Relaxed structures from a DFT study of the aqueous cleavage of the Si-Si bond of Si(OH)-Si at a corner of a ten-atom cage cut from silicon and capped with H, as on a (111) face (a cluster model of silicon) by NH2O⁻; 3 further explicit waters

They can include metastable forms and fragments. Learned potentials proposed many of the starting structures.

The reactants' complex (24 H, 1 N, 5 O and 10 Si atoms, charge -1, singlet), relaxed in B3LYP-D4 in a continuum of water:
40
pbc="F F F"
O -1.971 -1.11 0.532
Si -0.534 -0.363 0.394
Si -0.195 0.542 -1.76
Si 1.887 1.614 -1.951
Si 2.017 3.362 -0.391
Si 1.744 2.505 1.775
Si 3.462 0.965 2.2
Si 3.349 -0.793 0.651
Si 3.609 0.085 -1.508
Si 1.255 -1.845 0.813
Si -0.332 1.417 1.931
O -2.327 -3.006 -1.221
N -2.838 -2.383 -2.4
O -4.264 0.038 -2.117
O -2.344 -2.574 2.731
O -4.113 0.408 0.681
H -2.227 -2.261 -0.548
H -1.264 1.53 -2.085
H -0.27 -0.531 -2.794
H 2.058 2.167 -3.328
H 0.957 4.372 -0.673
H 3.334 4.049 -0.504
H 1.821 3.62 2.765
H 3.33 0.429 3.584
H 4.786 1.642 2.105
H 4.444 -1.77 0.928
H 3.576 -1.019 -2.51
H 4.933 0.76 -1.627
H 1.119 -2.437 2.177
H 1.22 -2.984 -0.152
H -1.416 2.418 1.703
H -0.502 0.914 3.326
H -3.504 -3.054 -2.793
H -2.061 -2.341 -3.069
H -4.258 0.242 -1.157
H -3.732 -0.798 -2.194
H -1.467 -2.918 2.956
H -2.192 -2.024 1.91
H -3.811 1.288 0.952
H -3.281 -0.158 0.666

The products' complex (24 H, 1 N, 5 O and 10 Si atoms, charge -1, singlet), relaxed in B3LYP-D4 in a continuum of water:
40
pbc="F F F"
O -3.069 -0.398 0.059
Si -1.633 -0.124 0.699
Si -0.965 2.144 0.612
Si 1.248 2.469 1.357
Si 2.118 0.517 2.326
Si 2.148 -1.213 0.742
Si 3.547 -0.575 -1.028
Si 2.802 1.405 -2.047
Si 2.628 3.1 -0.432
Si 0.792 1.122 -3.226
Si -0.01 -1.661 -0.093
O -1.549 -0.229 2.398
N -1.605 -1.54 2.992
O -2.953 -3.771 1.804
O -3.731 -2.802 -0.713
O -3.604 0.882 -2.222
H -0.351 0.844 -2.324
H -1.859 2.921 1.523
H -1.113 2.751 -0.74
H 1.282 3.57 2.366
H 3.508 0.778 2.799
H 1.313 0.117 3.514
H 2.719 -2.44 1.374
H 3.607 -1.666 -2.043
H 4.936 -0.345 -0.535
H 3.821 1.82 -3.058
H 3.999 3.406 0.07
H 2.097 4.341 -1.064
H 0.912 -0.006 -4.189
H 0.489 2.362 -3.99
H -0.36 -3.059 0.288
H 0.06 -1.646 -1.582
H -0.655 -1.714 3.339
H -2.178 -1.41 3.831
H -2.457 -2.99 2.153
H -3.222 -3.5 0.897
H -3.117 -3.051 -1.42
H -3.464 -1.861 -0.451
H -3.397 0.407 -1.365
H -2.736 1.042 -2.621

An intermediate (24 H, 1 N, 5 O and 10 Si atoms, charge -1, singlet), relaxed in B3LYP-D4 in a continuum of water:
40
pbc="F F F"
O 1.049 1.366 2.298
Si 0.307 0.388 1.096
Si -1.468 1.04 -0.339
Si -1.463 -0.058 -2.421
Si -1.144 -2.36 -2.117
Si 0.975 -2.763 -1.202
Si 2.617 -1.805 -2.574
Si 2.259 0.511 -2.638
Si 0.238 0.801 -3.783
Si 2.036 1.328 -0.439
Si 1.139 -1.813 0.94
O -1.025 -0.055 2.349
N -0.537 -0.276 3.686
O -2.786 -2.027 1.756
O -0.056 3.883 2.314
O -2.387 2.362 2.94
H 0.431 3.024 2.273
H -1.321 2.5 -0.629
H -2.85 0.875 0.201
H -2.789 0.158 -3.076
H -1.294 -3.083 -3.413
H -2.195 -2.892 -1.199
H 1.195 -4.239 -1.112
H 3.961 -2.118 -2.006
H 2.57 -2.398 -3.942
H 3.366 1.153 -3.413
H -0.029 2.246 -4.039
H 0.252 0.114 -5.107
H 1.894 2.815 -0.61
H 3.416 1.178 0.137
H 0.491 -2.755 1.904
H 2.593 -1.821 1.291
H 0.733 1.039 3.174
H -1.325 -0.059 4.302
H -2.571 -2.346 0.867
H -2.136 -1.295 1.925
H -0.1 4.184 1.394
H -0.379 -1.286 3.779
H -2.01 1.493 2.684
H -1.657 2.99 2.749

An intermediate (24 H, 1 N, 5 O and 10 Si atoms, charge -1, singlet), relaxed in B3LYP-D4 in a continuum of water:
40
pbc="F F F"
O 1.376 0.011 2.34
Si 0.179 0.641 1.368
Si -1.146 -0.97 0.3
Si -2.029 -0.292 -1.773
Si -2.396 2.021 -1.769
Si -0.341 3.141 -1.675
Si 0.988 2.481 -3.492
Si 1.425 0.192 -3.268
Si -0.646 -0.854 -3.584
Si 1.961 -0.153 -0.999
Si 0.686 2.714 0.398
O -0.868 1.307 2.577
N -1.423 0.396 3.539
O 0.62 -3.918 2.38
O 2.69 -2.291 1.658
O -0.829 -2.271 3.98
H -1.233 0.828 4.449
H -0.412 -2.252 0.114
H -2.344 -1.326 1.132
H -3.352 -0.972 -1.937
H -3.244 2.406 -0.603
H -3.139 2.422 -2.999
H -0.599 4.612 -1.755
H 2.253 3.275 -3.466
H 0.294 2.835 -4.766
H 2.346 -0.228 -4.377
H -1.323 -0.467 -4.858
H -0.497 -2.34 -3.62
H 2.336 -1.629 -1.048
H 3.358 0.435 -0.933
H 2.161 2.877 0.261
H 0.255 3.844 1.287
H -0.976 -1.306 3.749
H -2.439 0.459 3.415
H 0.091 -4.077 1.583
H 0.068 -3.303 2.931
H 1.965 -2.928 1.887
H 2.705 -2.276 0.685
H 1.876 -0.788 2.042
H -0.399 -2.255 4.849

A reactant or product on its own (19 H, 1 N, 2 O and 10 Si atoms, singlet), relaxed in B3LYP-D4 in a continuum of water:
32
pbc="F F F"
N 2.432 2.193 2.964
O 1.158 2.407 2.306
Si 0.269 0.998 2.116
O -0.315 0.43 3.569
Si 1.643 -0.779 1.422
Si 0.41 -2.45 0.307
Si 0.869 -2.409 -1.994
Si 0.16 -0.404 -2.988
Si 1.419 1.417 -2.214
Si -2.129 -0.09 -2.567
Si -2.605 -0.128 -0.269
Si -1.895 -2.168 0.649
Si -1.561 1.692 0.804
H 3.109 2.656 2.35
H 2.383 2.771 3.808
H -1.027 0.919 4.01
H 2.259 -1.388 2.633
H 2.738 -0.291 0.541
H 0.821 -3.782 0.839
H 2.331 -2.592 -2.213
H 0.164 -3.542 -2.658
H 0.369 -0.497 -4.463
H 2.863 1.215 -2.503
H 0.97 2.677 -2.862
H 1.26 1.572 -0.748
H -2.89 -1.181 -3.24
H -2.579 1.206 -3.147
H -4.081 0.005 -0.094
H -2.637 -3.285 -0.001
H -2.203 -2.204 2.106
H -1.165 2.717 -0.198
H -2.542 2.319 1.736
